In6PAs5 (#146), germanium dopant on an arsenic site (site 2 of 3), 1/20 substitution by PBEsol (remark: doubtful) -> substitutional energy 1.2 eV
rhombohedral dysprosium oxyfluoride by r2SCAN -> average volume per atom 13 Å3/atom
SnZnSeTe (#186), 2D form, 2-layer slab by r²SCAN-L (remark: doubtful) -> EA 5.4 eV
SnPtTa4Te12 (P-1) by r²SCAN+D3(BJ) -> density ρ 8.455 g/cm³, mean nearest-neighbour (NN) spacing 2.748 Å, lattice parameter a 7.496 Å, cell length b 8.808 Å, cell parameter along the c axis 8.941 Å, mean Pt–neighbor distance (6 nearest neighbors) 2.703 Å